Computed values

r²SCAN+rVV10+SOC gives a neutral Li vacancy in LiLaGe2 [Pnma] (32-atom cell, from the pure elements) (remark: doubtful: it includes the strain energy of another functional's geometry) a formation energy of 1.2 eV.

DFT-LDA gives a neutral In vacancy (site 1 of 4) in ordered InSe0.5S0.5 [No. 44] (32-atom simulation cell, with respect to the elemental phases) (remark: doubtful: it includes the strain energy of another functional's geometry) a formation energy of 2.7 eV.

r²SCAN+D3(BJ)-ATM gives a neutral Al vacancy (site 1 of 2) in ordered In0.2Al0.8N [No. 44] (50-atom simulation cell, with respect to the elemental phases) (remark: doubtful: it includes the strain energy of another functional's geometry) a formation energy of 9.6 eV.

TM gives a neutral K vacancy (9-fold site) in KAs [No. 19] (K-rich environment, 32 atoms per supercell) (remark: doubtful: it includes the strain energy of another functional's geometry) a formation energy of 1.8 eV.

DFT (PBEsol) gives a neutral Cd-on-Te antisite in Cd2SeTe [P3m1] (36-atom cell, from the pure elements) a formation energy of 2.7 eV.

DFT (r2SCAN) gives neutral Cu in an interstitial position in Ga3In4N7 [No. 160] (42-atom simulation cell, with respect to the elemental phases) a formation energy of 3.3 eV.

r²SCAN+SOC predicts that a neutral Sn-on-Ir antisite defect in Sn4Ir4Sr3 [No. 121] (33-atom simulation cell, with respect to the elemental phases) (remark: doubtful: it includes the strain energy of another functional's geometry) has a formation energy of 1.3 eV.

DFT-LDA gives a neutral Se vacancy (site 3 of 4) in Sn2Pb5Se7 [No. 71] (28-atom simulation cell, with respect to the elemental phases) (remark: doubtful: it includes the strain energy of another functional's geometry) a formation energy of 2.5 eV.

PET-OMAD-S (machine-learned potential) gives a neutral Mg-on-Al antisite defect in AlPt2Y3Mg3 [No. 157] (54-atom simulation cell, with respect to the elemental phases) a formation energy of 0.8 eV.

DFT (PBEsol) predicts that a neutral Ga-on-As antisite defect in Ga4NP2As [No. 156] (32-atom simulation cell, with respect to the elemental phases) has a formation energy of 1.2 eV.

PET-OMAD-S (machine-learned potential) predicts that a neutral Rh-on-Ti antisite defect in ZnRh9Ti2 [No. 123] (48-atom simulation cell, with respect to the elemental phases) has a formation energy of 2.6 eV.

r²SCAN+SOC predicts that a neutral vanadium-on-Ga antisite defect in GaMnV [No. 107] (27-atom simulation cell, with respect to the elemental phases) has a formation energy of -0.4 eV.

PET-OMat-S (machine-learned potential) predicts that a neutral S-on-Se antisite defect (3-fold site) in a sheet of Sb6S4Se2Te3 (30-atom simulation cell, with respect to the elemental phases) has a formation energy of 0.1 eV.

rVV10 predicts that a neutral H vacancy (10-fold site) in HfSeH2 [No. 166] (32-atom simulation cell, with respect to the elemental phases) has a formation energy of 0.6 eV.

hybrid DFT (HSE06) predicts that a neutral Cu-on-Al antisite defect (next to 4 Al, 6 Cu and 2 Zr) in Al5Cu7Zr [No. 5] (26-atom simulation cell, with respect to the elemental phases) (remark: doubtful: it includes the strain energy of another functional's geometry) has a formation energy of 0.8 eV.

r²SCAN-L predicts that a neutral Ga vacancy in Al2Ga2P3As [No. 5] (32-atom simulation cell, with respect to the elemental phases) (remark: doubtful: it includes the strain energy of another functional's geometry) has a formation energy of 4.3 eV.